DFT results

r²SCAN gives tetragonal niobium(IV) oxide [I4_1/a] (T = 600 K) an a-axis lattice thermal conductivity of 4.0 W/(m K), a lattice contribution to the b-axis thermal conductivity of 4.0 W/(m K) and a lattice part of the thermal conductivity along c of 5.3 W/(m K).
r²SCAN gives MoSI [F-43m] an average on-site force constant of Mo of 367 N/m, an average on-site force constant of S of 212 N/m and an average on-site force constant of I of 92 N/m.
r²SCAN+rVV10 predicts that monoclinic rhodium bromide [C2/m] (T = 600 K) has a phonon frequency below which 50% of the heat is carried for a grain size of 100 nm of 45 cm^-1 and a phonon frequency below which 90% of the heat is carried for a grain size of 100 nm of 106 cm^-1.
r²SCAN predicts that monoclinic ScCuS2 [C2/m] (T = 600 K) has a phonon frequency below which 50% of the heat is carried for a grain size of 100 nm of 54 cm^-1 and a phonon frequency below which 90% of the heat is carried for a grain size of 100 nm of 162 cm^-1.
r²SCAN predicts that orthorhombic SnAl4O7 [Pmn2_1] has a low-frequency dielectric constant of 7.1.
r²SCAN gives Sr2LaCu2GaO7 [Ima2] (at 600 K) an a-axis lattice thermal conductivity of 1.4 W/(m K), a lattice contribution to the b-axis thermal conductivity of 1.7 W/(m K) and a lattice part of the thermal conductivity along c of 2.1 W/(m K).
r²SCAN gives orthorhombic RhTiAs [Pnma] a dν/dP of the highest-wavenumber mode of 3.0 cm-1/GPa, a γi of the highest-frequency mode of 1.84, a minimum mode Grüneisen parameter for frequencies at or above 50 cm-1 of 1.6 and a B0 of 193 GPa.
HSE06 with spin–orbit coupling predicts that conduction electrons in trigonal scandium sesquitelluride [P-31c] has a peak relaxation-time-normalized power factor at 300 K of 22 ×10¹⁰ W/(m K² s), a peak relaxation-time-normalized power factor at 600 K of 32 ×10¹⁰ W/(m K² s) and a peak relaxation-time-normalized power factor at 900 K of 38 ×10¹⁰ W/(m K² s).
r²SCAN gives tetragonal Ta2La2SrN6 [I4/mmm] (T = 300 K) a median mean free path (MFP) of heat-conducting phonons of 14 nm, a v_median of heat-carrying phonons of 2.8 km/s and a thermal-conductivity-weighted median phonon lifetime of 6.7 ps.
r²SCAN with spin–orbit coupling gives p-type carriers in monoclinic NbLi5O5 [C2/c] a S at carrier concentration 1e+18 cm⁻³ and T = 300 K of 770 uV/K, a S at carrier concentration 1e+19 cm⁻³ and T = 300 K of 571 uV/K, a S at carrier concentration 1e+20 cm⁻³ and T = 300 K of 373 uV/K and a S at carrier concentration 1e+21 cm⁻³ and T = 300 K of 177 uV/K.
r²SCAN+rVV10 predicts that tetragonal ZnAg2SiTe4 [I-4] (T = 300 K) has a force from third-order IFCs as % of that from second-order IFCs at classical thermal displacements of 23, a 4ph percentage of the scattering rate of heat-carrying modes of 26 and a wave-like tunneling share of κL in percent of 9.
r²SCAN gives monoclinic trimagnesium diarsenate [P2_1/c] a heat capacity per unit mass at constant volume and 298 K of 0.652 J g⁻¹ K⁻¹.
HSE06 with spin–orbit coupling gives chalcopyrite ZnGeSb2 [I-42d] an electrical conductivity per relaxation time σ/τ of the undoped material at 300 K of 0.00011 ×10¹⁸ per Ω m s, an electrical conductivity per relaxation time σ/τ of the undoped material at 600 K of 0.041 ×10¹⁸ per Ω m s and an electrical conductivity per relaxation time σ/τ of the undoped material at 900 K of 0.41 ×10¹⁸ per Ω m s.
r²SCAN gives cubic Li3Bi [Fm-3m] a single-axis rms displacement u_rms (Li, 298 K) of 0.178 Å and a single-axis rms displacement u_rms (Bi, 298 K) of 0.115 Å.
r²SCAN with spin–orbit coupling predicts that p-type carriers in orthorhombic Ti3ZrSr4O12 [Pmmm] has a S at carrier concentration 1e+18 cm⁻³ and T = 600 K of 793 uV/K, a S at carrier concentration 1e+19 cm⁻³ and T = 600 K of 595 uV/K, a S at carrier concentration 1e+20 cm⁻³ and T = 600 K of 397 uV/K and a S at carrier concentration 1e+21 cm⁻³ and T = 600 K of 204 uV/K.
r²SCAN and r²SCAN+rVV10 predicts that rhombohedral AlInAs2 [R3m] has a frequency of the highest polar LO mode of 378 cm^-1.